transition-state theory on HSE06-D3(BJ)//r2SCAN+rVV10 gives the reaction O-H* + Hf(NMe2)4 → O-Hf(NMe2)3* + HNMe2 (first ligand exchange) on amorphous HfO₂ with 6.7 OH/nm² (1.19 nm² supercell) (remark: r2SCAN+rVV10 missed its lab check on barriers; a barrierless path may exist; a lower path may exist; one patch of a glass that a learned potential made) a log10(k/s⁻¹) from the adsorbed state at 100 °C of 8.2, a log10(k/s⁻¹) from the adsorbed state at 200 °C of 9.1, a log10(k/s⁻¹) from the adsorbed state at 300 °C of 9.6 and a log10(k/s⁻¹) from the adsorbed state at 400 °C of 10.0.